Simulation summary

## amorphous GeS2, reaction S-S + HCl → S-Cl + H-S of one molecule with one S-S bond, at the bond with the lowest transition state found
r²SCAN on r²SCAN+rVV10 geometries results
remark: barely checked against measurements; a learned potential made the glass; probably about 0.2 eV too low, to judge by coupled cluster on molecules; the molecule may have easier ways to react; a higher saddle may lie on the way
activation barrier (from the molecule's lowest state beside the bond): 1.24 eV

## hydroxylated monoclinic HfO2(-111), with 2.3 terminal OH and 2.3 bridging OH per nm², reaction O-H* + ZrBr4 → O-ZrBr3* + HBr (first ligand exchange), 1.31 nm² supercell
RPBE//r²SCAN+rVV10 results
remark: r2SCAN+rVV10 missed its lab check on barriers; a barrierless path may exist; a higher saddle may lie on the way; a lower path may exist; other bonds change too
activation barrier (from the adsorbed state): 0.64 eV
transition-state energy (relative to the separated reactants): 0.27 eV
reverse barrier (from the adsorbed products): 0.31 eV

## clean MgO(100) slab, ligand transfer O* + WOF4 → O-WOF3* + F*, which hands F to a top Mg atom (originally bonded to 5 O), 1.41 nm² surface cell
RPBE//r²SCAN+rVV10 results
remark: not checked against measurements; a higher saddle may lie on the way; the saddle may be that of another motion
activation barrier (from the adsorbed state): 1.86 eV
transition-state energy (relative to the separated reactants): 0.58 eV
reverse barrier: 0.06 eV

## otherwise H-covered Ge(001)-2×1, reaction GeH2* → Ge* + H2(g) (elimination from an adsorbed fragment; the group's H leaves with one of its own H atoms) bridging neighbouring atoms of two dimers in one row (Ge and Ge), 2.56 nm² cell
HSE06-D3(BJ)//r²SCAN+rVV10 results
remark: not checked against measurements
activation barrier: 1.66 eV
reverse barrier (from the adsorbed products): 1.12 eV